With GGA-PBEsol, we obtain for Ir_2 on F-terminated TiN(111), F filling every site of the next N layer (lowest form found, including any reaction with the surface) (remark: the same calculation in r2SCAN+rVV10 missed its lab check; it reacts with the surface, and a lower structure may well be missing; an idealized termination) a binding energy per atom against isolated adatoms (positive if bound) of 0.21 eV, an energy per atom relative to the bulk metal of 2.75 eV and a binding energy per atom against free atoms (positive if bound) of 5.62 eV.

Calculations on the gas-phase ion-pair formation e⁻ + SbFCl → SbCl⁺ + F⁻ + e⁻ with CCSD(T)//ωB97X-D3(BJ) (remark: not checked against measurements) yield a thermochemical threshold energy at 0 K of 9.39 eV.

With r²SCAN, we obtain for an O atom (bonded to 1 In and 3 Zn; 2.96 Å from the defect) at an O vacancy (charge 0; the missing O was bonded to 3 In; nearest metals In at 1.9 Å, In at 2.0 Å, In at 2.1 Å, Zn at 2.9 Å and Ga at 3.4 Å) in amorphous InGaZnO4 (cooled at 3 K/ps) (remark: such values missed their lab check; a learned potential made the glass) a quadrupole coupling C_Q of ¹⁷O of -2.68 MHz and a field-gradient asymmetry η of 0.82.

Calculations on subsurface interstitial F under the Ni/Si-terminated NiSi(111) surface (axes b < a < c, 1.3 F atoms/nm², most stable site up to 2.15 Å deep) with RPBE on rescaled rev-vdW-DF2 geometries (remark: the same calculation in rev-vdW-DF2 missed its lab check on pure metals; a host atom moved far off its site; metastable, as a structure with a displaced host atom lies lower) yield an absorption energy (F taken from gaseous HF minus ½ H2, negative if exothermic) of 2.08 eV and an energy relative to F on the surface of 3.68 eV.

Calculations on polar orthorhombic (Pca21) ZrO2 (stress-free, single domain, axis 1 the long one and 3 along the polarization as counted from fluorite) with r2SCAN+rVV10 (remark: not checked against measurements) yield a piezoelectric constant e33 of -1.66 C/m², a piezoelectric constant e31 of -1.67 C/m², a piezoelectric constant e32 of -1.91 C/m², a piezoelectric constant e15 of -0.26 C/m² and a piezoelectric constant e24 of 0.73 C/m².

Calculations on polar orthorhombic (Pca2_1) Hf<sub>0.5</sub>Zr<sub>0.5</sub>O<sub>2</sub>, Si on 3.12% of cation sites, uncompensated O vacancies on 1.56% of O sites (stress-free, one quasi-random Zr16Hf15SiO63 cell, single domain, axis 1 the long one and 3 along the polarization as counted from fluorite) with GGA-PBEsol (remark: not checked against measurements) yield an elastic constant C11 of 344 GPa, an elastic constant C22 of 356 GPa, an elastic constant C33 of 357 GPa, an elastic constant C23 of 119 GPa, an elastic constant C13 of 103 GPa and an elastic constant C12 of 128 GPa.

With r2SCAN+rVV10, we obtain for the reaction O-H* + HfCl4 → O-HfCl3* + HCl (first ligand exchange) on GaN(0001), with OH on three in four of the top Ga atoms and H2O on the rest (1.05 nm² cell) (remark: other bonds change too; the polar slab has an unscreened field) a length of the new Hf-O bond in the product of 2.18 Å.

Calculations on the reaction MoHCp(CO)3(g) + 5 NH3(g) → Mo(s) + 5 HCN(g) + 3 CO(g) + 8 H2(g) with rev-vdW-DF2 (remark: this method missed its lab check, putting depositions too far uphill) yield an electronic reaction energy of 12.93 eV, a reaction free energy with each gas at 1 bar (200 °C) of 4.49 eV, a reaction free energy with each gas at 1 bar (300 °C) of 3.13 eV and a reaction free energy with each gas at 1 bar (400 °C) of 1.76 eV.

Calculations on Cr<sub>Hf</sub> in baddeleyite-type HfO<sub>2</sub> (charge -2, spin 2, about C1 symmetry, nucleus: O with 3 Hf at 2.06 to 2.15 Å, 2.71 Å from the atom with the most spin) with PBEsol on HSE06 geometries yield an isotropic ¹⁷O hyperfine coupling a of -5.62 MHz, an axial ¹⁷O hyperfine coupling b (A∥ = a + 2b) of -0.76 MHz and a net spin on the atom (in its Voronoi cell) of 0.028 electrons.

Calculations on the reaction Si-O + H2O → Si-OH + H-O of one molecule with one Si-O bond in SiOₓ (amorphous, x = 1.5, cell formula Si<sub>44</sub>O<sub>66</sub>) (at one 1.6 Å bond picked as typical, with the attacked Si bonded to 4 O, and the leaving O to 2 Si at an angle of 156° to the bond) with PBE0-D3(BJ) on r2SCAN+rVV10 geometries (remark: the glass is a bond-switching model; the attacked bond doesn't fully break) yield a calculated gap of the cell at Γ (in the product) of 4.61 eV.

Calculations on the reaction FC6H4NH2 → C6H5FN* + H* (by N-H scission) on bare Cu(111) (0.88 nm² cell) with r2SCAN+rVV10 (remark: this method missed its lab check on barriers) yield an activation barrier (from the adsorbed state) of 1.48 eV and a transition-state energy (relative to the separated reactants) of 0.30 eV.

With RPBE, we obtain for HCl on a distorted clean cubic TaN(100) surface (coverage 0.65 per nm², reacted: split into Cl (on Ta) and H (on Ta), 1 Cl-H bond opened) (remark: the same calculation in r2SCAN+rVV10 missed its lab check; the thin slab distorts; the surface is metastable, as it has a lower form) a reactive adsorption energy from the gas (negative if exothermic) of -2.12 eV.

Calculations on TiCl<sub>4</sub> + CH<sub>3</sub> → TiCl<sub>3</sub> + CH<sub>3</sub>Cl (abstraction, gas phase) with ωB97X-D3(BJ) yield an activation entropy at 298 K and 1 bar (from separated reactants, doublet path) of -98.1 J/(mol K) and a zero-point contribution to the activation enthalpy (from separated reactants, doublet path) of 9.3 kJ/mol.

Calculations on an ordered monolayer of the silanetriol C4H12O3Si (O-H* + R-Si(OH)3 → O-Si(OH)2R* + H2O, R = butyl) on α-quartz SiO2(0001) with 9.7 geminal silanols per nm² (3.25 molecules per nm², 2 per cell) with rev-vdW-DF2 (remark: this kind of calculation missed its lab check; such changes were mostly too negative; the silanes aren't cross-linked; includes a rearrangement of the surface) yield a change in work function on coating (the step in the vacuum level, with no band bending) of -0.31 eV.

With rev-vdW-DF2, we obtain for CH<sub>2</sub>CHCHC on the Al/Ni-terminated (110) surface of NiAl a net Bader charge on the adsorbate of -1.28 e, a work function change on adsorption (one adsorbate per 0.94 nm²) of -0.35 eV and a highest harmonic wavenumber of the adsorbate of 3141 cm-1.

With DD-RSH-CAM, we obtain for Pt<sub>Zn</sub> in B4 ZnO a distance from the Pt atom to its nearest neighbour, O (charge +3) of 1.87 Å, a displacement of the Pt atom from the lattice site (charge +3) of 0.32 Å, a distance from the Pt atom to its nearest neighbour, O (charge +2) of 1.98 Å, a displacement of the Pt atom from the lattice site (charge +2) of 0.28 Å, a distance from the Pt atom to its nearest neighbour, O (charge +1) of 2.02 Å and a displacement of the Pt atom from the lattice site (charge +1) of 0.42 Å.

With r2SCAN+rVV10, we obtain for the reaction Si-O + HF → Si-F + H-O of one molecule with one Si-O bond in amorphous SiOCN with 11% H (modelled as Si40O40N18C10H14) (at one 1.63 Å bond picked for a low transition state, with the attacked Si bonded to 4 O, and the leaving O to 2 Si at an angle of 144° to the bond) (remark: this method missed its lab check on reaction energies; the glass is a bond-switching model) a reaction energy (from the free gas and the empty glass, negative if favourable) of -1.34 eV.

With r2SCAN+rVV10//rev-vdW-DF2, we obtain for the reaction Al(CH3)Br* → AlBr* + CH3* on Al-terminated Al3Ta(110) (remark: the same calculation in rev-vdW-DF2 missed its lab check; the saddle has no imaginary mode on a rigid slab; the top lies below the separated reactants or products) an activation barrier from the adsorbed reactant of 0.78 eV.

Calculations on Li<sub>In</sub> in bixbyite In<sub>2</sub>O<sub>3</sub> (on the 24d site with 6 O neighbours at a mean 2.19 Å) with DD-RSH-CAM (remark: a charge may not be stable; the host's gap may be too wide) yield a transition level above valence band (0/-1) of 2.48 eV, a transition level below conduction band (0/-1) of 1.20 eV, a transition level above valence band (-1/-2) of 2.60 eV and a transition level below conduction band (-1/-2) of 1.08 eV.

With HSE06 on r2SCAN geometries, we obtain for an O atom (bonded to 2 In and 1 Zn; 2.57 Å from the defect) at an O vacancy (charge +2; the missing O was bonded to 2 In and 1 Zn; nearest metals In at 2.1 Å, Zn at 2.2 Å, In at 2.3 Å, Zn at 2.9 Å and In at 2.9 Å) in indium zinc oxide (amorphous, 1 In per 1 Zn) (remark: such values missed their lab check; a learned potential made the glass) a quadrupole coupling C_Q of ¹⁷O of 5.99 MHz.

Calculations on gaseous GePhCl3 (name: trichloro(phenyl)germane) with binary-encounter-Bethe (BEB) theory on Hartree-Fock orbitals with an ωB97M-V threshold (remark: not checked against measurements) yield a total electron-impact ionization cross section at 70 eV of 23.2 Å², a total electron-impact ionization cross section at 100 eV of 22.5 Å², a total electron-impact ionization cross section at 200 eV of 17.7 Å², a total electron-impact ionization cross section at 500 eV of 10.2 Å² and a total electron-impact ionization cross section at 1000 eV of 6.18 Å².

With RPBE//rev-vdW-DF2, we obtain for the decomposition of SiH<sub>4</sub>* to SiH<sub>3</sub>* + H* over silicon-terminated tetragonal MoSi<sub>2</sub>(112) with preadsorbed oxygen (12.1 atoms/nm²) (1.24 nm² cell) (remark: the layer has a lower arrangement that the search missed; the barrier may be too high, as the path starts above the reactants' lowest state; the surface itself rearranges; the layer rearranges into a higher form than its reference, and a lower one may exist; may include a further rebuilding of the surface) an energy of the transition state relative to the gas-phase reactant of 1.14 eV.

Calculations on the gas-phase dissociative electron attachment e⁻ + Zn(NHMe)2 → Zn(NHMe)⁻ + NHMe with PBE0-D3(BJ)//ωB97X-D3(BJ) (remark: not checked against measurements) yield a thermochemical threshold energy at 0 K of 1.92 eV.

Calculations on wurtzite AlN alloyed with Ca and Si at 8.33% and 8.33% of the cation sites, respectively ((0001) film at 0% biaxial strain, one quasi-random Al40Ca4Si4N48 cell) with r2SCAN+rVV10 yield an effective coordination number of N of 3.7 and a mean bond length of N of 1.883 Å.

Calculations on the polar Pca2₁ phase of ZrO<sub>2</sub> with 6.25 cat.% Al and compensating vacancies on 1.56% of O sites ((111) film at 0% biaxial strain, one quasi-random Zr30Al2O63 cell, lowest unconstrained path found for polarization reversal in 32 formula units) with HSE06 on r2SCAN+rVV10 geometries yield a calculated band gap (at the transition state) of 5.10 eV.

With HSE, we obtain for As<sub>Al</sub> in zinc-blende AlAs (F-43m) (in its lowest form at each charge) (remark: not checked against measurements) a change in formation energy at a hydrostatic volume change of -1.5% (charge +2, Fermi level at the valence band top) of 18 meV, a change in formation energy at a hydrostatic volume change of +1.5% (charge +2, Fermi level at the valence band top) of -16 meV, a change in formation energy at -2% biaxial strain in the (001) plane (charge +2, Fermi level at the valence band top) of 170 meV, a change in formation energy at +2% biaxial strain in the (001) plane (charge +2, Fermi level at the valence band top) of 225 meV, a change in formation energy at -1% strain under uniaxial stress along [110] (charge +2, Fermi level at the valence band top) of 129 meV and a change in formation energy at +1% strain under uniaxial stress along [110] (charge +2, Fermi level at the valence band top) of 56 meV.

Calculations on a Ga atom (with a share of the trapped electrons; neighbours O at 1.84, 1.87 and 1.89 Å; nearest metal In at 2.83 Å; 1.77 Å from the defect) at an O vacancy (charge 0; the missing O was bonded to 2 In and 2 Ga; nearest metals Ga at 1.8 Å, In at 1.9 Å, Ga at 2.2 Å, In at 2.7 Å and Ga at 3.3 Å) in amorphous In-Ga oxide (In:Ga = 3:1) with HSE06 ΔSCF on r2SCAN geometries (remark: not checked against measurements; a learned potential made the glass; it may ionize in a larger cell) yield a core-level Ga 2p binding-energy shift (relative to its element's mean in the defect-free film) of -0.95 eV.

With r2SCAN-D4//ωB97X-D3(BJ), we obtain for gaseous SiClBr2I (name: dibromochloroiodosilane) (remark: not checked against measurements) a vertical electron affinity of 0.31 eV, an adiabatic electron affinity of 1.56 eV and an anion vertical detachment energy of 2.84 eV.

Calculations on [In(C<sub>4</sub>H<sub>4</sub>NO<sub>2</sub>)(H<sub>2</sub>O)<sub>5</sub>]2+ in water (octahedral, singlet, ligand bound by 1 amide N; ligand, in any protonation state: succinimidate) with B3LYP-D4/C-PCM with no outer waters yield a highest harmonic wavenumber of 3799 cm-1.

With r2SCAN+rVV10, we obtain for a full inhibitor layer of 3-hexyne (bound by hexyne + H* → C6H11*) on amorphous WO3 with 4.1 OH per nm² (a model of tungsten's native oxide) (1.46 nm² cell, 2.7 molecules per nm²) (remark: one patch of a glass that a learned potential made) a diameter of the widest opening once the most weakly held molecule is removed of 4.0 Å, a fraction of the surface covered by the molecules' van der Waals spheres of 0.85, a diameter of the widest opening of 2.6 Å and a mean height of the molecules' top atoms above the surface of 4.0 Å.

With transition-state theory with Eckart tunneling on r2SCAN-D4//ωB97X-D3(BJ), we obtain for Al(CH<sub>3</sub>)<sub>3</sub> + HI → Al(CH<sub>3</sub>)<sub>2</sub>I + CH<sub>4</sub> (gas-phase protonolysis) (remark: the same calculation in ωB97M-V missed its lab check on rates) a log10 of the rate constant in cm³ molecule⁻¹ s⁻¹ (100 °C, high-pressure limit) of -11.6, a log10 of the rate constant in cm³ molecule⁻¹ s⁻¹ (200 °C, high-pressure limit) of -11.8, a log10 of the rate constant in cm³ molecule⁻¹ s⁻¹ (300 °C, high-pressure limit) of -12.0 and a log10 of the rate constant in cm³ molecule⁻¹ s⁻¹ (400 °C, high-pressure limit) of -12.0.

Calculations on one Rh atom on free-standing monolayer 1H-WS2 with O in place of one S of the upper face (where it lands from above) with r2SCAN+rVV10 (remark: this method missed its lab check) yield a height above the sheet's mid-plane of 2.65 Å.